## InAs0.1875Sb0.8125/InAs0.0625Sb0.9375 on InSb(001)
HSE06 + SOC results
remark: a layer has next to no gap
electron barrier from the first layer into the second: 0.111 eV
hole barrier from the first layer into the second: -0.0125 eV
theoretical first layer's gap: -0.130 eV
theoretical second layer's gap: -0.0314 eV

## (Ac,Zr)O_x-inserted amorphous SiO₂/HfO₂ (inserted cations: 75% Ac, 25% Zr)
DFT-r2SCAN results
remark: a learned potential made the glass
threshold shift: -0.520 V
added thickness: 3.19 Å
energy per cation from its crystalline oxide: -0.444 eV

## LaGaO₃(001) grown on Si(110)
r²SCAN+rVV10 with HSE06 band edges results
valence offset (film less substrate): -4.14 eV
conduction offset (film less substrate): 0.246 eV

## Cu₂CdSnS₄(001) on a MgIn₂S₄(100) substrate
r²SCAN+rVV10 results
work of separation: 0.417 J/m²
shortest distance across: 2.19 Å
interface dipole: -0.0202 eV

## Ca₂Si(001) on a LaSF(001) substrate
r²SCAN+rVV10 results
work of separation: 0.860 J/m²
shortest distance across: 2.70 Å
interface dipole: -1.51 eV

## ZnSiO₃(100) grown on cubic BN(111)B
r²SCAN+rVV10 with HSE06 band edges results
valence offset (film less substrate): -4.42 eV
conduction offset (film less substrate): -4.67 eV

## VGe (P213), partner: sapphire(0001), face: (2 1 1)
DFT-r2SCAN results
work of adhesion to sapphire(0001) by r2SCAN: 0.89 J/m²
wetting ratio with sapphire(0001) by r2SCAN: 0.22

## GaP(100) on a La₂Sn₂O₇(100) substrate
r²SCAN+rVV10 results
shortest distance across: 1.89 Å

## 2D heterostructure SrFI/PtSTe
r²SCAN+rVV10 with HSE06 band edges results
remark: this method failed a lab check: barrier for holes
hole barrier from the lower sheet into the upper: 2.29 eV

## WN(0001) on a ScAlN₂(100) [wurtzite (11-20)] substrate
r²SCAN+rVV10 results
shortest distance across: 1.96 Å
interface dipole: 0.716 eV

## TaN contact to ZnSe(001)
r²SCAN with HSE06 band edges results
remark: this method failed a lab check: a barrier's change between two contacts on one III–V crystal; this method failed a lab check: a barrier's change between two nitrides or other such compounds on Si or Ge
electron barrier: 1.29 eV
hole barrier: 1.00 eV

## AlB2-type YSi₂(101̄1)/Si(110) contact
r²SCAN+rVV10 with HSE06 band edges results
remark: this method failed a lab check: a barrier's change between two metals on one substrate
electron barrier: 0.626 eV
hole barrier: 0.489 eV
expt.: YSi2 on Si: Schottky barrier for electrons 0.39 eV (n-type, highest reported value)

## RhSi(111) on a Cu(111) substrate
r²SCAN+rVV10 results
work of separation: 3.35 J/m²
shortest distance across: 2.30 Å
contact potential: 0.0575 eV

## a-ZrO₂ covered by PbTi
r²SCAN with HSE06 band edges results
remark: a learned potential made the glass; doubtful
hole barrier: 4.02 eV

## 1L TiS₃ supported on Re(0001)
r²SCAN+rVV10 results
remark: the sheet didn't stay whole
unrelaxed work of separation: 3.95 J/m²
spacing: 2.12 Å
work function of the contact: 5.01 eV
change of vacuum level on adding the sheet: -0.140 eV

## Ag(110) on an InSb(110) substrate, lattice match 2
r²SCAN+rVV10 results
remark: this method failed a lab check: work of separation
work of separation: 1.15 J/m²

## InGaAs₂(001) [zincblende (100)] on a PdSe₂(001) substrate
r²SCAN+rVV10 results
work of separation: 0.655 J/m²
shortest distance across: 2.79 Å
interface dipole: -0.191 eV

## In0.4375Ga0.5625As/In0.4375Al0.5Ga0.0625As0.6875P0.3125 on In0.375Al0.625As(001)
HSE06 + SOC results
electron barrier from the first layer into the second: 0.628 eV
hole barrier from the first layer into the second: 0.384 eV
theoretical first layer's gap: 0.719 eV
theoretical second layer's gap: 1.73 eV

## 1L ZrS₃ supported on Ca₂N
r²SCAN+rVV10 with HSE06 band edges results
remark: the sheet didn't stay whole; this method failed a lab check: a barrier's change between two contacts, against spectra
electron barrier: 0.418 eV
hole barrier: 1.61 eV

## Au(111)/HfSiO₄(101) interface
r²SCAN+rVV10 results
spacing: 2.55 Å

## 2D heterostructure LaOCl/GaGeTe
r²SCAN+rVV10 results
binding energy: 11.1 meV/Å²
spacing: 3.58 Å
interface dipole: -0.0568 eV

## NaCl(100) on a Cu₃VSe₄(100) substrate
r²SCAN+rVV10 results
shortest distance across: 2.43 Å

## 1L phosphorene supported on Ti(101̄1)
r²SCAN+rVV10 with HSE06 band edges results
remark: the sheet didn't stay whole; this method failed a lab check: a barrier's change between two contacts, against spectra
electron barrier: 0.938 eV
hole barrier: 0.579 eV

## Sr(0001) on a BaWO₄(101) substrate
r²SCAN+rVV10 results
remark: this method failed a lab check: work of separation
work of separation: 0.801 J/m²

## LuS(100)/YOF(0001) contact
r²SCAN+rVV10 with HSE06 band edges results
remark: this method failed a lab check: a barrier's change between two metals on one substrate
electron barrier: 0.746 eV
hole barrier: 5.91 eV

## BaSe(100) grown on ZnO(101̄0)
r²SCAN+rVV10 with HSE06 band edges results
valence offset (film less substrate): 0.888 eV
conduction offset (film less substrate): 1.03 eV

## Fm-3m Al(111) on P-3m1 MgI2(0001)
r²SCAN+rVV10 results
remark: this method failed a lab check: work of separation
work of separation: 0.253 J/m²

## Mg₄Nb₂O₉(0001) grown on MoSe₂(0001)
r²SCAN+rVV10 with HSE06 band edges results
valence offset (film less substrate): -0.689 eV
conduction offset (film less substrate): 3.16 eV

## trigonal Si₃N₄(101̄0) on a Rb₂O(110) substrate
r²SCAN+rVV10 results
work of separation: 2.37 J/m²
shortest distance across: 1.59 Å
interface dipole: 2.96 eV

## bilayer FeGa2S4
r²SCAN+rVV10 results
normal stiffness: 46.8 GPa/nm
shear stiffness: 12.0 GPa/nm
gap between the layers' outermost nuclei: 3.19 Å

## CaFI on MoTe2
HSE06 with r²SCAN's spin-orbit shift results
theoretical lower sheet's gap: 1.37 eV
theoretical upper sheet's gap: 5.25 eV

## Au(111) on a Ga₄GeO₈(201̄) substrate
r²SCAN+rVV10 results
shortest distance across: 2.37 Å
interface dipole: -0.625 eV